Na<sub>2</sub>MgSiO<sub>4</sub> in Pc, #7
functional: r²SCAN
density: 2.68 g/cm³
energy above competing phases: -9 meV/atom
cohesive energy: 5.16 eV/atom

SrHg<sub>5</sub>Te in P4/nmm, #129
functional: a learned potential, which relaxed it where DFT didn't
volume, as a learned potential alone relaxes it: 27.55 Å³ per atom
formation energy, as a learned potential alone relaxes it: -0.488 eV per atom
energy above rivals, as a learned potential alone relaxes it: 89 meV per atom

SmHfN2Cl in P3m1
functional: r²SCAN
remark: 4f levels left out
calculated band gap: 2.54 eV

tetragonal SiS2 in I-42d
functional: HSE
calculated band gap: 4.06 eV

Cs2CuNbTe4 in Fddd
functional: r²SCAN+rVV10
magnetic moment: 0.00 μB/atom

Sc<sub>2</sub>AsS in R-3m, #166
functional: r²SCAN
resistivity at 300 K of a square wire 8 nm wide in r2SCAN: 37.3 μΩ cm

La<sub>2</sub>H<sub>5</sub> in P4/nmm, #129
functional: r²SCAN+rVV10
density: 5.35 g/cm³
energy above competing phases: 13 meV/atom
cohesive energy: 3.60 eV/atom
states at Fermi level: 0.23 per eV per atom

ZrCl in R-3m
functional: r²SCAN+rVV10
density: 4.66 g/cm³
cohesive energy: 5.23 eV/atom
states at Fermi level: 0.23 per eV per atom

germanium(II) selenide (GeSe) in Cmc2<sub>1</sub>, #36
functional: an independent-particle absorption spectrum (r²SCAN+rVV10, shifted to HSE06's gap)
birefringence at 589 nm: 1.287
refractive index at 589 nm: 6.17
calculated height of the onset of absorption above the band gap: 0.02 eV
experiment: GeSe (Pnma): refractive index = 4.25 (at 589 nm)

TcSi in Pm-3m, #221
functional: linear response in PBEsol
electron-phonon coupling λ: 0.79

wurtzite-derived Mg<sub>2</sub>SbN<sub>3</sub> in Cmc2<sub>1</sub>, #36
functional: r²SCAN+rVV10
volume: 13.4 Å³/atom

Tl2TiO3 in Cmcm
functional: r²SCAN
electron effective mass: 0.40 m_e